{"compound": "Tl2SeI4", "space_group": "I4/mmm", "system": "(101) surface, 11.7 Å film", "method": "PET-MAD-S 1.6 (machine-learned potential)", "surface formation energy [J/m2]": 0.08}
{"compound": "Be2HgZnSe4(010) surface", "space_group": "Cm", "system": "7.7 Å slab", "method": "r2SCAN", "surface formation energy [J/m2]": 0.24}
{"compound": "SrCaHgAs2(010) surface", "space_group": "Cmc2_1", "system": "17.0 Å slab", "method": "r2SCAN", "surface formation energy [J/m2]": 0.78}
{"compound": "NbVO5", "space_group": "P21/m", "system": "(010) surface, 3.7 Å film", "method": "vdW-DF", "remark": "doubtful: it includes the strain energy of another functional's geometry", "surface formation energy [J/m2]": 0.59}
{"compound": "AuCu4(110) surface", "space_group": "I4/mmm", "system": "3.8 Å slab", "measured": "Cu0.8Au0.2 (alloy): mean surface energy 1.16 J/m² (1123 K)", "method": "r2SCAN", "surface formation energy [J/m2]": 1.45}
{"compound": "Ni4ZnO5(001) surface", "space_group": "Immm", "system": "21.9 Å slab", "method": "HSE06", "remark": "not the ground state; doubtful: it includes the strain energy of another functional's geometry", "surface formation energy [J/m2]": 1.92}
{"compound": "Sr2As(100) surface", "space_group": "I4/mmm", "system": "11.9 Å slab", "method": "r2SCAN", "surface formation energy [J/m2]": 0.49}
{"compound": "YSeO3F(010) surface", "space_group": "P2_1/m", "system": "10.5 Å slab", "method": "r²SCAN+D3(BJ)-ATM", "surface formation energy [J/m2]": 0.58}
{"compound": "orthogersdorffite (NiAsS)", "system": "(100) surface plane, 8.4 Å slab", "method": "PBEsol", "surface formation energy [J/m2]": 0.58}
{"compound": "Y3AuZn2(11-20) surface", "space_group": "P-3m1", "system": "12.5 Å slab", "method": "HSE06", "remark": "doubtful: it includes the strain energy of another functional's geometry", "surface formation energy [J/m2]": 1.11}
{"compound": "RbCaCl3(11-20) surface", "space_group": "R3c", "system": "11.3 Å slab", "method": "r2SCAN", "surface formation energy [J/m2]": 0.30}
{"compound": "Ge5Si4C(11-20) surface", "space_group": "R3m", "system": "3.8 Å slab", "method": "PET-OMat-S (machine-learned potential)", "surface formation energy [J/m2]": 0.63}
{"compound": "Sr2FeMoO6", "space_group": "I4/m", "system": "(100) surface, 5.5 Å film", "method": "LDA", "remark": "doubtful: it includes the strain energy of another functional's geometry", "surface formation energy [J/m2]": 1.27}
{"compound": "Ti2MoFe(110) surface", "space_group": "P4/mmm", "system": "4.3 Å slab", "method": "PET-OMat-S (machine-learned potential)", "surface formation energy [J/m2]": 2.07}
{"compound": "ordered Cd0.6Zn0.4S(100) surface", "space_group": "Imm2", "system": "4.0 Å slab", "method": "r2SCAN", "surface formation energy [J/m2]": 0.39}
{"compound": "Mg4CuIn(010) surface", "space_group": "C2/c", "system": "12.4 Å slab", "method": "HSE06", "remark": "doubtful: it includes the strain energy of another functional's geometry", "surface formation energy [J/m2]": 0.61}
{"compound": "Ag5Zn2Ga4", "space_group": "C2/m", "system": "(100) surface, 9.2 Å film", "method": "LDA", "remark": "doubtful: it includes the strain energy of another functional's geometry", "surface formation energy [J/m2]": 1.40}
{"compound": "MgScCu2(110) surface", "space_group": "Fm-3m", "system": "4.5 Å slab", "method": "r²SCAN+D3(BJ)", "surface formation energy [J/m2]": 1.59}
{"compound": "NaMg2InSe4(100) surface", "space_group": "I-42m", "system": "6.2 Å slab", "method": "HISS", "remark": "doubtful: it includes the strain energy of another functional's geometry", "surface formation energy [J/m2]": 0.60}
{"compound": "Sc6PAs5(010) surface", "space_group": "C2/m", "system": "11.4 Å slab", "method": "PET-OMat-S (machine-learned potential)", "surface formation energy [J/m2]": 1.27}
{"compound": "SrLaCuSe3(010) surface", "space_group": "P2_1/m", "system": "6.2 Å slab", "method": "r2SCAN", "surface formation energy [J/m2]": 0.79}
{"compound": "MgTi2Nb", "space_group": "P4/mmm", "system": "(110) surface, 11.7 Å film", "method": "optB88-vdW", "remark": "doubtful: it includes the strain energy of another functional's geometry", "surface formation energy [J/m2]": 1.75}
{"compound": "Ba3MoO6", "space_group": "C2/m", "system": "(010) surface, 6.0 Å film", "method": "HSE06", "surface formation energy [J/m2]": 0.50}
{"compound": "MnPdS2(11-20) surface", "space_group": "R-3m", "system": "9.3 Å slab", "method": "HSE06", "remark": "doubtful: it includes the strain energy of another functional's geometry", "surface formation energy [J/m2]": 0.30}